Task: estimate the r2SCAN result for Sc₁₄HfNb (#38).
Answer: average Bader volume of Sc 20.9 Å³, average Bader volume of Hf 40.8 Å³ and average Bader volume of Nb 45.1 Å³

Q: What does r2SCAN give for CsSiB3O7 (Pna21)?
A: The average Bader volume of Cs is 37.4 Å³, the average Bader volume of Si is 2.7 Å³, the average Bader volume of B is 1.4 Å³ and the average Bader volume of O is 16.6 Å³.

Q: What does r2SCAN give for Cs₂Ru(NO)(C₂O₄)Cl₃ (#2)?
A: The average Bader volume of Cs is 38.2 Å³, the average Bader volume of Ru is 12.0 Å³, the average Bader volume of C is 5.2 Å³, the average Bader volume of O is 16.9 Å³, the average Bader volume of N is 11.7 Å³ and the average Bader volume of Cl is 32.3 Å³.

Q: What does r2SCAN give for CaPdPt₃B (#191)?
A: The average Bader volume of Ca is 13.2 Å³, the average Bader volume of Pd is 18.6 Å³, the average Bader volume of Pt is 19.7 Å³ and the average Bader volume of B is 6.1 Å³.

Task: estimate the r²SCAN+rVV10 result for Rb₂Ce₂Te₅ (#64).
Answer: average Bader volume of Rb 29.6 Å³, average Bader volume of Ce 21.1 Å³ and average Bader volume of Te 44.3 Å³

Q: What does r²SCAN+rVV10 give for Na₂AgPSe₄ (#82)?
A: The average Bader volume of Na is 10.6 Å³, the average Bader volume of Ag is 24.4 Å³, the average Bader volume of P is 14.9 Å³ and the average Bader volume of Se is 34.8 Å³.

Task: estimate the r2SCAN result for V3Cu2N (P4132).
Answer: average Bader volume of V 9.9 Å³, average Bader volume of Cu 13.6 Å³ and average Bader volume of N 9.6 Å³

Task: estimate the r2SCAN result for La6AuSi2 (Immm).
Answer: average Bader volume of La 29.2 Å³, average Bader volume of Au 39.6 Å³ and average Bader volume of Si 28.4 Å³

Task: estimate the r2SCAN result for Rh2CuAl4 (P4/mmm).
Answer: average Bader volume of Rh 29.9 Å³, average Bader volume of Cu 14.2 Å³ and average Bader volume of Al 7.0 Å³

Task: estimate the r²SCAN+rVV10 result for Cs₄HI₂Br (#10).
Answer: average Bader volume of Cs 42.8 Å³, average Bader volume of H 27.8 Å³, average Bader volume of I 62.7 Å³ and average Bader volume of Br 47.2 Å³

Task: estimate the r²SCAN+U result for K4MgNp3O12 (Im-3m).
Answer: average Bader volume of K 17.7 Å³, average Bader volume of Mg 5.5 Å³, average Bader volume of Np 13.7 Å³ and average Bader volume of O 15.0 Å³

Task: estimate the r2SCAN result for Zr₆PdSn₂ (#189).
Answer: average Bader volume of Zr 18.6 Å³, average Bader volume of Pd 26.4 Å³ and average Bader volume of Sn 30.3 Å³

Task: estimate the r2SCAN result for Ca₃MgIn₁₂ (#123).
Answer: average Bader volume of Ca 14.6 Å³, average Bader volume of Mg 8.0 Å³ and average Bader volume of In 29.5 Å³

Q: What does r2SCAN give for Bi₄O₅F₂ (#2)?
A: The average Bader volume of Bi is 21.6 Å³, the average Bader volume of O is 15.4 Å³ and the average Bader volume of F is 15.3 Å³.

Task: estimate the r2SCAN result for Sc₅O (#15).
Answer: average Bader volume of Sc 21.2 Å³ and average Bader volume of O 12.8 Å³

Q: What does r²SCAN+rVV10 give for C₁₃H₁₆O₄ (#4)?
A: The average Bader volume of C is 8.6 Å³, the average Bader volume of H is 6.5 Å³ and the average Bader volume of O is 15.6 Å³.

Task: estimate the r2SCAN result for SrMgPdSn₂ (#119).
Answer: average Bader volume of Sr 20.5 Å³, average Bader volume of Mg 7.0 Å³, average Bader volume of Pd 27.3 Å³ and average Bader volume of Sn 35.2 Å³

Q: What does r²SCAN+rVV10 give for Mg₂In₂SeS₄ (#164)?
A: The average Bader volume of Mg is 5.9 Å³, the average Bader volume of In is 18.6 Å³, the average Bader volume of Se is 34.1 Å³ and the average Bader volume of S is 30.8 Å³.

Q: What does r²SCAN+rVV10 give for C6H8FeN4O3 (P-1)?
A: The average Bader volume of Fe is 11.3 Å³, the average Bader volume of C is 9.9 Å³, the average Bader volume of O is 17.0 Å³, the average Bader volume of N is 12.0 Å³ and the average Bader volume of H is 6.1 Å³.

Task: estimate the r2SCAN result for La₂MgPd₃As₄ (#115).
Answer: average Bader volume of La 22.4 Å³, average Bader volume of Mg 6.2 Å³, average Bader volume of Pd 20.0 Å³ and average Bader volume of As 23.0 Å³

Q: What does r2SCAN give for Mg3In2Sn (Cmmm)?
A: The average Bader volume of Mg is 8.1 Å³, the average Bader volume of In is 37.1 Å³ and the average Bader volume of Sn is 41.4 Å³.

Task: estimate the r²SCAN+rVV10 result for Sr2AuBi2 (C2/m).
Answer: average Bader volume of Sr 21.2 Å³, average Bader volume of Au 31.2 Å³ and average Bader volume of Bi 42.1 Å³

Task: estimate the r²SCAN+U result for CaNiFeO(PO₄)₂ (#62).
Answer: average Bader volume of Ca 12.2 Å³, average Bader volume of Ni 8.8 Å³, average Bader volume of Fe 7.2 Å³, average Bader volume of P 2.8 Å³ and average Bader volume of O 14.5 Å³

Q: What does r2SCAN give for Tl2Pd3PtS6 (P-3m1)?
A: The average Bader volume of Tl is 28.9 Å³, the average Bader volume of Pd is 16.7 Å³, the average Bader volume of Pt is 16.2 Å³ and the average Bader volume of S is 23.4 Å³.

Q: What does r2SCAN give for CaMg₉Au₂ (#141)?
A: The average Bader volume of Ca is 18.3 Å³, the average Bader volume of Mg is 12.7 Å³ and the average Bader volume of Au is 59.1 Å³.

Task: estimate the r2SCAN result for Y₄PtZn₃ (#123).
Answer: average Bader volume of Y 16.7 Å³, average Bader volume of Pt 30.0 Å³ and average Bader volume of Zn 26.9 Å³

Q: What does r2SCAN give for Y₆CoIn₂ (#44)?
A: The average Bader volume of Y is 21.1 Å³, the average Bader volume of Co is 36.2 Å³ and the average Bader volume of In is 42.7 Å³.

Task: estimate the r2SCAN result for La2NiPdSi4 (Amm2).
Answer: average Bader volume of La 21.0 Å³, average Bader volume of Ni 14.9 Å³, average Bader volume of Pd 20.2 Å³ and average Bader volume of Si 18.4 Å³

Q: What does r2SCAN give for NdNi₂As₂ (#139)?
A: The average Bader volume of Nd is 19.1 Å³, the average Bader volume of Ni is 12.7 Å³ and the average Bader volume of As is 19.3 Å³.

Q: What does r2SCAN give for K2Sc2TiS6 (C2/m)?
A: The average Bader volume of K is 21.4 Å³, the average Bader volume of Sc is 10.0 Å³, the average Bader volume of Ti is 9.0 Å³ and the average Bader volume of S is 30.6 Å³.

Q: What does r²SCAN+rVV10 give for BaZn2Bi2 (Pnma)?
A: The average Bader volume of Ba is 29.4 Å³, the average Bader volume of Zn is 19.4 Å³ and the average Bader volume of Bi is 38.6 Å³.

Q: What does r2SCAN give for Sillén-type BaBiO₂Br (#63)?
A: The average Bader volume of Ba is 25.5 Å³, the average Bader volume of Bi is 22.8 Å³, the average Bader volume of O is 15.2 Å³ and the average Bader volume of Br is 38.2 Å³.